Simulation summary

* α-cristobalite SiO2(101) with 4.9 single silanols per nm², band of the bend of OH bonded to Si (mixed with the Si-O stretch of O bonded to Mo and Si; 2 modes per cell) at the reacting site before the step O-Mo(NMe2)3* → O-MoH(NMe2)2* + MeN=CH2 (earlier: Mo(NMe2)4 binds at O-H and loses NMe2 as HNMe2), 1.6 nm² cell: r2SCAN+rVV10 (remark: such values missed their lab check in r2SCAN+rVV10) lower end of the band's harmonic frequency range 1025 cm-1, highest harmonic frequency in the band 1039 cm-1, harmonic frequency ω seen with the IR field perpendicular to the surface plane 1036 cm-1, ν̃_harm for in-plane polarised light 1031 cm-1